First-principles data

| compound | theory | remark | result |
|---|---|---|---|
| formation of cyclo[CH₂CH₂CH₂CHCH]* and H* from cyclo[CH₂CH₂CH₂CH₂CH]* on the Ni(111) facet | rev-vdW-DF2 | this method missed its lab check | activation barrier from the adsorbed reactant 0.11 eV |
| the reaction CH2CO* → CHCO* + H* on Mo(110) | r2SCAN+rVV10//rev-vdW-DF2 | the same calculation in rev-vdW-DF2 missed its lab check | activation barrier from the adsorbed reactant 0.55 eV; energy of the transition state relative to the gas-phase reactant -2.52 eV |